First-principles data

At the hybrid DFT (HSE06) level, ordered Sn₀.₆Si₀.₂Ge₀.₂ in #160 shows an energy relative to the composition-weighted average of Sn₃Ge₂ and Sn₃Si₂ in their R3m forms of 2.836 meV atom⁻¹.